compound & symmetry & case & method & remark & highest zone-center phonon frequency [cm⁻¹] \\
\hline
Nb$_{3}$MoRu$_{2}$ & Cmmm & +1.5% equibiaxial strain in (001), other strain components zero & DFT-PBEsol & without LO-TO splitting & 235 \\
chalcopyrite BeGeN$_{2}$ & - & under biaxial strain of -0.8% in the (100) plane & DFT-r2SCAN & without LO-TO splitting & 788 \\